* yttrium monoxide [Fddd]: r²SCAN EFG V_zz (Y) 15.7 ×10²¹ V/m², quadrupole asymmetry parameter for yttrium 0.97, EFG V_zz (O) -1.36 ×10²¹ V/m², quadrupole asymmetry parameter for oxygen 0.56, O quadrupolar coupling magnitude 0.845 MHz, highest ν_NQR(O) 0.240 MHz
* Cl6InNaNi [P-31c]: r2SCAN+U EFG V_zz (Cl) -11.6 ×10²¹ V/m², quadrupole asymmetry parameter for chlorine 0.51, Cl quadrupolar coupling magnitude 22.9 MHz, highest ν_NQR(Cl) 12.0 MHz
* Hf3Mn2Rh [P4/mmm]: r²SCAN EFG V_zz (Mn) 2.07 ×10²¹ V/m², quadrupole asymmetry parameter for manganese 0.00, Mn quadrupolar coupling magnitude 16.5 MHz, highest ν_NQR(Mn) 4.96 MHz, EFG V_zz (Rh) -5.38 ×10²¹ V/m², quadrupole asymmetry parameter for rhodium 0.00
* B2CaRu3 [P6/mmm]: r²SCAN EFG V_zz (Ca) 5.29 ×10²¹ V/m², quadrupole asymmetry parameter for calcium 0.00, Ca quadrupolar coupling magnitude 5.22 MHz, highest ν_NQR(Ca) 1.12 MHz, EFG V_zz (Ru) 9.42 ×10²¹ V/m², quadrupole asymmetry parameter for ruthenium 0.90
* C8H5FO4 [P21/m]: r2SCAN+rVV10 EFG V_zz (F) 27.8 ×10²¹ V/m², quadrupole asymmetry parameter for fluorine 0.20
* Ag3Br2F6Fe [C2]: r2SCAN+U EFG V_zz (Fe) 1.93 ×10²¹ V/m², quadrupole asymmetry parameter for iron 0.36, EFG V_zz (Br) 21.4 ×10²¹ V/m², quadrupole asymmetry parameter for bromine 0.86, Br quadrupolar coupling magnitude 160 MHz, highest ν_NQR(Br) 89.1 MHz
* Br8N4P4 [P42/n]: r2SCAN+rVV10 EFG V_zz (P) 5.04 ×10²¹ V/m², quadrupole asymmetry parameter for phosphorus 0.96, EFG V_zz (N) 6.19 ×10²¹ V/m², quadrupole asymmetry parameter for nitrogen 0.35, N quadrupolar coupling magnitude 3.06 MHz, highest ν_NQR(N) 2.57 MHz
* AgRb3Se2 [R-3c]: r2SCAN+rVV10 EFG V_zz (Se) 16.2 ×10²¹ V/m², quadrupole asymmetry parameter for selenium 0.00